Computed values

With HSE06, we obtain for Cu2AgPSe4 [P-42m] a calculated band-gap energy of 1.2 eV.
Calculations on Sb2S2Se [R3m] with v2-sregTM yield a harmonic mean of the directional hole effective masses of 0.527 m_e.
Calculations on CrRhPd6 [P4/mmm] with PBEsol (remark: doubtful) yield a C33 of 258.3 GPa, a C44 of 110.3 GPa, a largest on-site spin moment of 2.805 μ_B, a ν_H of 0.332, a longitudinal sound speed in the polycrystalline material of 5.163 km s⁻¹ and a polycrystalline shear wave velocity of 2.590 km s⁻¹.
Calculations on GaRuMg2 [P63/mmc] with r2SCAN yield a cell parameter a of 4.326 Å, a lattice constant c of 8.608 Å, a density of 5.222 g/cm3 and a ⟨d_NN⟩ of 2.675 Å.
Calculations on V3Mo5 [Cmmm] (on the lattice of Mo5Cr3) with PBEsol yield a ⟨d_NN⟩ of 2.606 Å and a mean distance d_avg of the 8 nearest atoms from the V site of 2.619 Å.
With r2SCAN, we obtain for TiPdNi4 [F-43m] (+2.4% uniaxial strain along [001]) an average volume per atom of 12 A^3/atom.
Calculations on Ac2ZnO4 [I4/mmm] (-0.5% biaxial strain in the (001) plane) with AK13 yield a harmonic mean of the directional hole effective masses of 0.760 m_e.
With LDA (VWN), we obtain for CuMgO2 [I4mm] a DOS within ~0.2 eV of E_F of 0.198 states/eV per atom and a mean carrier speed at the Fermi energy of 6.058 10⁵ m/s.
Calculations on ordered In0.625Al0.125Ga0.25P0.125As0.875 [Pm] (-3% biaxial strain in the (100) plane) with r2SCAN yield an elastic strain energy of 19.71 meV per atom and an average in-plane stress (σ_xx + σ_yy)/2 (tensile > 0) of -4.090 GPa.
Calculations on ZnRu4Ni2Hf [Amm2] with LDA yield a DOS within ~0.2 eV of E_F of 0.928 states/eV per atom.
Calculations on Rh5CrV2 [Cm] with PBEsol yield a ΔH_f of -0.3 eV atom⁻¹.
Calculations on lead metaantimonate (PbSb2O6) [Pmma] with M08-SO yield a calculated direct band gap of 6.964 eV.
Calculations on HfZrSiO6 [P3m1] with MACE-MPA-0 (machine-learned potential) yield a min. optical phonon freq. at Γ (imag. as negative) of -280.5 cm^-1.
Calculations on iodine (I) [I4/mmm] (at 4 GPa) with r2SCAN yield a DOS within ~0.2 eV of E_F of 0.440 states/eV per atom and a mean carrier speed at the Fermi energy of 13.59 10⁵ m/s.
With LDA, we obtain for Rh5Ni3 [P4/mmm] (remark: doubtful: it includes the strain energy of another functional's geometry) a ΔH_f of 0.1 eV atom⁻¹.
With PBEsol, we obtain for Sn4InNi2Au [P-3m1] an average volume per atom of 20 A^3/atom.